First-principles data

Task: estimate the DLPNO-CCSD(T)/CBS//B3LYP-D4 plus ωB97M-V/SMD solvation with no outer waters result for [Pt(H<sub>2</sub>O)<sub>4</sub>]²⁺ + I⁻ = [PtI(H<sub>2</sub>O)<sub>3</sub>]⁺ + H<sub>2</sub>O in aqueous solution (remark: the same calculation in ωB97M-V/SMD missed its lab check; the method's mean absolute error on like measurements is 9.5 log units).
Answer: log10 of the association constant at 25 °C 17.3

Task: estimate the r²SCAN molecular dynamics result for a PKA on the Al sublattice of aluminum nitride [P6<sub>3</sub>mc] (wurtzite, PKA bonded to 4 N, 192-atom supercell at 0 K, recoil along [-0.52 1 -0.48 0.13], 41° from the nearest bond direction, impact parameter 0.4 Å to the Al atom 3.1 Å ahead, single trajectory at 61.6 eV recoil energy).
Answer: PKA displacement magnitude Δr(t = 36.14 fs) 3.30 Å, PKA displacement magnitude Δr(t = 54.12 fs) 3.47 Å, PKA displacement magnitude Δr(t = 80.07 fs) 3.66 Å, PKA displacement magnitude Δr(t = 121.36 fs) 3.88 Å, PKA displacement magnitude Δr(t = 182.47 fs) 3.72 Å and PKA displacement magnitude Δr(t = 271.26 fs) 4.21 Å

Task: estimate the r²SCAN ΔSCF on r²SCAN+rVV10 geometries result for a Cl atom (in Cl3Ti; bonded to Ti, and to Ga of the surface; one of 2 alike) of the adsorbed product of the step TiCl4 → TiCl3* + Cl* on clean β-Ga<sub>2</sub>O<sub>3</sub>(010) surface (surface concentration Γ = 0.73 nm⁻²) (remark: its lab check passed, but had no case like this; the surface is metastable, as it has a lower form; the product may have lower forms).
Answer: Cl 2p3/2 core-level binding energy (CLBE, from the surface's pre-adsorption vacuum level, aligned to one measured peak) 205.18 eV

Q: What does B3LYP-D4/C-PCM give for the second transition state in the aqueous cleavage of the Si-C bond of SiF3-CH2F (a cluster model of a low-k film, as made or after a plasma) by HF2⁻ (3 further explicit waters, etchant at 1 mol/L, associative path; at this point: Si-F forms and H transfer)?
A: The length of the Si–C bond to the leaving group is 1.899 Å, the modulus of the imaginary frequency ω<sub>i</sub> is 96 1/cm, the forming Si–F bond distance is 2.383 Å and the angle θ between the incipient bond and the bond to the leaving group (LG) is 180 degrees.

Task: estimate the RPBE on rescaled r²SCAN geometries result for a freestanding (100) thin film (t = 2.98 nm) of zirconium nitride [Fm-3m] (13 atomic layers thick, [001] transport direction, T = 300 K) (remark: not checked against measurements).
Answer: width-normalised ballistic conductance for a chemical potential shift of -0.2 eV 34.6 G₀/nm, width-normalised ballistic conductance for a chemical potential shift of -0.1 eV 35.6 G₀/nm, width-normalised ballistic conductance for a chemical potential shift of +0.1 eV 36.7 G₀/nm and width-normalised ballistic conductance for a chemical potential shift of +0.2 eV 38.0 G₀/nm

Task: estimate the PBEsol on rescaled r²SCAN geometries result for an added nitrogen atom in amorphous Ir<sub>45</sub>Ta<sub>55</sub> (in a single cell, at the most stable site, nearest Ta atoms at 2.16, 2.16, 2.18, 2.20, 2.21, 2.22 Å, bare DFT energy without ZPE) (remark: not checked against measurements; a learned potential made the glass).
Answer: dissolution energy per atom from gaseous N<sub>2</sub> at the most stable site -3.20 eV

Q: What does HSE06 hybrid DFT give for ReCoB [Pnma] (remark: not checked against measurements; the lattice has imaginary phonons at 295 K in one or more functionals; this method has a lower state, which isn't used)?
A: The Fermi surface area (both spin channels included) is 20.3 Å⁻², the Fermi velocity averaged over the Fermi surface is 3.35 ×10⁵ m/s and the electronic density of states at the Fermi energy, N(E<sub>F</sub>) is 0.395 states/(eV atom).

Q: What does DFT (PBEsol) give for the band of the scissor of PH2 bonded to Si (one mode per cell) at the reacting site after the step PH3(g) → PH2* + H* (at the two atoms of one dimer (bare Si and bare Si)) on clean Si<sub>0.25</sub>Ge<sub>0.75</sub>(001)-2×1 (2.5 nm² surface cell) (remark: the product may have lower forms)?
A: The vibrational frequency in the harmonic approximation is 1025 1/cm.